At the dielectric-dependent r2SCAN hybrid on r2SCAN geometries level, substitutional Cr on the Si site at a pure-edge threading dislocation (b = a) in silicon carbide (SiC) [P6₃mc] (4H polytype, Burgers vector 1/3⟨11-20⟩, line along [0001], glide plane (1-100), lowest core structure found, one defect per 10.1 Å of line) (remark: the same calculation in r2SCAN missed its lab check in Si; may not be converged with the cell's size; a better reconstructed core would probably bind less) shows a segregation energy from the bulk (charge state 0) to the dislocation core (charge state -1), Fermi level at mid-gap, sign chosen so that positive means attraction of 2.55 eV. At the dielectric-dependent r2SCAN hybrid on r2SCAN geometries level, oxygen replacing phosphorus at the indium core of the Lomer edge dislocation in indium phosphide (InP) [F-43m] (Burgers vector 1/2⟨110⟩, line along ⟨110⟩, glide plane (001), core structure: 5/7 ring, one defect per 16.7 Å of line) (remark: the same calculation in r2SCAN missed its lab check in Si; includes the potential of a charged line, which depends on the cell; the crystal between the cell's cores is strongly sheared) shows a defect–dislocation interaction energy at defect charge q = +1, with attraction counted as positive of 1.70 eV. According to HSE06 on r2SCAN geometries, beryllium interstitial at the 90° Shockley partial in silicon (Si) [Fd-3m] (Burgers vector 1/6⟨112⟩, line along ⟨110⟩, glide plane (111), core structure: glide set, with the single-period reconstruction, one defect per 15.4 Å of line) (remark: the same calculation in r2SCAN missed its lab check; the clean core has a lower form, which was corrected for) has a dislocation binding energy for a Fermi level 0.1 eV above the valence band maximum, positive if attractive of 0.58 eV and a dislocation binding energy for a Fermi level 0.98 eV above the valence band maximum, positive if attractive of 1.32 eV. At the HSE06 on r2SCAN geometries level, indium on the boron sublattice at the As-core 90° Shockley partial dislocation in boron arsenide (BAs) [F-43m] (Burgers vector 1/6⟨112⟩, line along ⟨110⟩, glide plane (111), core structure: glide set, with the double-period reconstruction, one defect per 13.5 Å of line) (remark: the same calculation in r2SCAN missed its lab check in Si; the core shifts or is rebuilt, so it depends on the defects' spacing; includes the potential of a charged line, which depends on the cell) shows a dislocation binding energy for a Fermi level 0.13 eV above the valence band maximum, positive if attractive of 1.93 eV and a dislocation binding energy for a Fermi level 0.89 eV above the valence band maximum, positive if attractive of 2.09 eV. At the DFT (r2SCAN) level, interstitial H at the threading screw (c-type) dislocation in AlN [P63mc] (Burgers vector [0001], line along [0001], lowest core structure found, one defect per 10.0 Å of line) (remark: this method missed its lab check in Si) shows a defect–dislocation interaction energy at defect charge q = +1, with attraction counted as positive of 2.38 eV, a defect–dislocation interaction energy at defect charge q = 0, with attraction counted as positive of 3.13 eV and a defect–dislocation interaction energy at defect charge q = -1, with attraction counted as positive of 2.49 eV. At the DFT (r2SCAN) level, O interstitial at the c-type screw TD in gallium nitride (GaN) [P6₃mc] (Burgers vector [0001], line along [0001], lowest core structure found, one defect per 10.4 Å of line) (remark: this method missed its lab check in Si; the core shifts or is rebuilt, so it depends on the defects' spacing) shows a segregation energy from the bulk (charge state 0) to the dislocation core (charge state +2), Fermi level at mid-gap, sign chosen so that positive means attraction of 3.74 eV, a defect–dislocation interaction energy at defect charge q = +2, with attraction counted as positive of 4.12 eV, a defect–dislocation interaction energy at defect charge q = +1, with attraction counted as positive of 3.94 eV, a defect–dislocation interaction energy at defect charge q = 0, with attraction counted as positive of 3.73 eV and a defect–dislocation interaction energy at defect charge q = -2, with attraction counted as positive of 3.36 eV. According to dielectric-dependent r2SCAN hybrid on r2SCAN geometries, titanium on the gallium sublattice at the As-core 30° Shockley partial dislocation in gallium arsenide (GaAs) [F-43m] (Burgers vector 1/6⟨112⟩, line along ⟨110⟩, glide plane (111), core structure: glide set, with its core atoms paired along the line, one defect per 16.0 Å of line) (remark: the same calculation in r2SCAN missed its lab check in Si; includes the potential of a charged line, which depends on the cell) has a segregation energy from the bulk (charge state 0) to the dislocation core (charge state -2), Fermi level at mid-gap, sign chosen so that positive means attraction of 0.55 eV. At the DFT (r2SCAN) level, C interstitial at the perfect screw (0°) dislocation in germanium (Ge) [Fd-3m] (Burgers vector 1/2⟨110⟩, line along ⟨110⟩, core structure: glide set, reconstructed with a double period, one defect per 16.1 Å of line) (remark: this method missed its lab check in Si; the clean dislocation would itself be charged) shows a defect–dislocation interaction energy at defect charge q = 0, with attraction counted as positive of 2.32 eV.